DFT results

r2SCAN predicts that Sc5Zn4Al (P4/mmm) has a mean Bader charge (Sc) of 1.42 e, a mean Bader charge (Zn) of -1.43 e and a mean Bader charge (Al) of -1.37 e.